## OH-terminated bixbyite In2O3(111) with a bridging OH density of 3.4 nm⁻², In atom (in C2H6InO3; bonded to 2 C, and to 2 O of the surface) of the adsorbed product of the step O-InMe2* + O3 → O-InMe(CH2-OOOH)* (earlier: InMe3 binds at O-H and loses Me as CH4), coverage 0.56 per nm²
PBEsol ΔSCF on r²SCAN+rVV10 geometries results
remark: its lab check passed, but had no case like this; its calibration, in a metal, may not carry over; the product may have lower forms
BE(In 3d5/2) relative to E_vac of the surface prior to adsorption (single-line experimental calibration): 449.18 eV